Calculated properties

[r2SCAN meta-GGA] 2H-WSe2 [P63/mmc], O on Se's site next to interstitial H, 2H polytype, at the measured lattice, charge -1 (remark: such values missed their lab check, which had only other elements): initial-state W 4f BE shift vs. the perfect crystal (avg. of 3 atoms, 2.6 Å from defect center) = -0.25 eV, initial-state Se 3d BE shift vs. the perfect crystal (avg. of 6 atoms, 3.2 Å from defect center) = -0.35 eV, initial-state Se 3d BE shift vs. the perfect crystal (avg. of 3 atoms, 3.5 Å from defect center) = -0.16 eV, Se 3d EB(defective) − EB(pristine) in the initial-state picture for an atom 3.8 Å from the defect centre = -0.43 eV, W 4f EB(defective) − EB(pristine) in the initial-state picture for an atom 4.2 Å from the defect centre = -0.23 eV, W 4f EB(defective) − EB(pristine) in the initial-state picture for an atom 5.4 Å from the defect centre = -0.34 eV